Compound & System & Theory & Shortest H-Cu distance from the solute [Å] & Bader charge of the H solute [e] & Voronoi volume of the H solute [Å³] \\
\hline
H at the Σ9 symmetric tilt grain boundary with [1-10] tilt axis and (114) habit plane in fcc Cu & most stable site, one solute atom per 1.08 nm² & r2SCAN meta-GGA & 1.84 & -0.29 & 6.5 \\